Simulation summary

When Mn2O(PO4) (C2/c) is calculated with r2SCAN+U, the maximum altermagnetic spin splitting is 0.29 eV, the mean altermagnetic band splitting is 0.067 eV and the energy of the lowest non-altermagnetic order relative to the lowest altermagnetic order is 0.0 meV per magnetic atom.
When MnFeO3 (C2) is calculated with r2SCAN+U, the maximum altermagnetic spin splitting is 0.19 eV, the mean altermagnetic band splitting is 0.051 eV and the energy of the lowest non-altermagnetic order relative to the lowest altermagnetic order is 32.8 meV per magnetic atom.
When Mn2SnSe4 (Cmmm) is calculated with DFT-r2SCAN, the maximum altermagnetic spin splitting is 0.31 eV, the mean altermagnetic band splitting is 0.064 eV and the energy of the lowest non-altermagnetic order relative to the lowest altermagnetic order is 1.3 meV per magnetic atom.
When NaPrTc2O6 (R32) is calculated with DFT-r2SCAN, the maximum altermagnetic spin splitting is 0.11 eV, the mean altermagnetic band splitting is 0.024 eV and the energy of the lowest non-altermagnetic order relative to the lowest altermagnetic order is 78.3 meV per magnetic atom.
We ran DFT-r2SCAN on MnO2 (manganese dioxide) (Pbcn) and found that its maximum altermagnetic spin splitting is 0.29 eV, its mean altermagnetic band splitting is 0.050 eV and its energy of the lowest non-altermagnetic order relative to the lowest altermagnetic order is 0.5 meV per magnetic atom.
When CsCuPdF6 (C2/c) is calculated with DFT-r2SCAN, the maximum altermagnetic spin splitting is 0.23 eV, the mean altermagnetic band splitting is 0.045 eV and the energy of the lowest non-altermagnetic order relative to the lowest altermagnetic order is 1.2 meV per magnetic atom.
We ran DFT-r2SCAN on KMn2H5 (I222) and found that its maximum altermagnetic spin splitting is 0.32 eV, its mean altermagnetic band splitting is 0.099 eV and its energy of the lowest non-altermagnetic order relative to the lowest altermagnetic order is 4.3 meV per magnetic atom.
When TlFeBr3 (Imma) is calculated with r2SCAN+U+rVV10, the maximum altermagnetic spin splitting is 0.25 eV, the mean altermagnetic band splitting is 0.036 eV and the energy of the lowest non-altermagnetic order relative to the lowest altermagnetic order is 12.3 meV per magnetic atom.